Calculated properties

Compound	Space group	Theory	Intensity reflection coefficient at 450 nm [%]	Intensity reflection coefficient at 550 nm [%]	Intensity reflection coefficient at 633 nm [%]	Intensity reflection coefficient at 650 nm [%]
CuHfIn	Cmcm, #63	r2SCAN	48	53	53	53
B$_{3}$V	R$\bar{3}$m, #166	r2SCAN	47	45	52	53
Ir$_{2}$Pt$_{5}$Rh$_{5}$	C2/m, #12	r2SCAN	76	79	80	81
SrIrIn3	P21/m	r2SCAN	48	55	56	57
CrFe$_{5}$	Cmmm, #65	r2SCAN	59	59	60	60
CrRu4Ga3	I4/mmm	r2SCAN	51	50	51	51
Ca2Au17	R-3m	r2SCAN	45	56	76	77
Pd$_{6}$ZnZr	P4/mmm, #123	r2SCAN	66	61	57	56
As$_{3}$Ba$_{2}$InPt$_{4}$	P$\bar{4}$m2, #115	r2SCAN	36	50	53	54
La2Pd4ZnSi3	P-4m2	r2SCAN	42	50	52	52
GaPd$_{2}$Pt$_{6}$	P4$_{2}$/mnm, #136	r2SCAN	64	69	72	73
GaSr	Pnma, #62	r2SCAN	41	49	48	47
Al$_{12}$Pt$_{7}$Sc$_{2}$	P$\bar{6}$, #174	r2SCAN	54	58	60	61
AgAlAu	P$\bar{6}$m2, #187	r2SCAN	69	71	67	66
B$_{4}$Ru$_{4}$Th	I4$_{1}$/acd, #142	r2SCAN	50	55	57	58
GaNb$_{2}$Sb$_{3}$	P$\bar{4}$m2, #115	r2SCAN	51	48	48	49